TaW3S7Se in P3m1, trigonal was studied in DFT-LDA, where its mean density of states in a window of roughly ±0.4 eV centred on EF equals 0.182 states/eV per atom.
An As substitutional on S (next to 3 Zr) in VZrS4 in P-6m2, hexagonal (under +1% of biaxial strain in the (0001) plane, 1 in 16) was studied in r2SCAN meta-GGA, where its mean density of states in a window of roughly ±0.4 eV centred on EF equals 0.410 states/eV per atom, its spin polarization near the Fermi level equals 9.80 %, its cell spin magnetic moment equals 4.762 μ_B and its maximum site-projected spin moment equals 1.101 μ_B.
A15 SnV3 was studied in AM05 (remark: doubtful), where its mean density of states in a window of roughly ±0.4 eV centred on EF equals 1.195 states/eV per atom.
Si2CGe in Pmn21 was studied in DFT (PBEsol), where its mean density of states in a window of roughly ±0.4 eV centred on EF equals 0.135 states/eV per atom.